Computed values

r²SCAN run on CrGeSTe (#166) (remark: doubtful: it relaxed to a cell whose proportions differ from the given one's by over 8%) finished: lowest Γ-point phonon frequency excluding acoustic modes (imaginary reported as negative) = 46.54 cm⁻¹
BEEF-vdW run on Sc2GaP (#63) finished: formation energy from the elements = -1.03 eV/atom